With PET-MAD-S 1.6 (machine-learned potential), we obtain for Zr$_2$WSi$_2$ (P4/mbm, tetragonal) a ΔH$_f$ of -0.78 eV atom⁻¹. Calculations on AgInSeS (R$\bar{3}$m, rhombohedral) ((2+2) SL) with PET-OMat-S (machine-learned potential) yield a ΔH$_f$ of -0.34 eV atom⁻¹.